r²SCAN ΔSCF on r²SCAN+rVV10 geometries gives a surface Ni atom (bonded to H and 5 Si, and to Si of the adsorbate; 0.2 Å above the adsorbate-free surface's top heavy atom) beside intact adsorbed SiH3(NiPr2) on clean NiSi(010) (Pnma setting, b the shortest axis) (adsorbate coverage of 0.89 per nm²) (remark: its lab check passed, but had no case like this; the thin slab distorts; the surface is metastable, as it has a lower form; its calibration, in a metal, may not carry over) an EB(Ni 2p3/2) (EF = 0, calibrated to one experimental line) of 853.25 eV. PBEsol ΔSCF on r²SCAN+rVV10 geometries predicts that a surface Ni atom (bonded to 6 Al and 4 Ni, and to I of the adsorbate; level with the adsorbate-free surface's top heavy atom) beside intact adsorbed SiI4 on bare, unpassivated (110) NiAl (adsorbate coverage of 1.08 per nm²) (remark: its lab check passed, but had no case like this; at best metastable, as a reacted form is lower) has an EB(Ni 2p3/2) (EF = 0, calibrated to one experimental line) of 852.61 eV and a nickel 2p3/2 core-electron binding energy shift (ΔCEBE) from the same level in the substrate of -0.26 eV.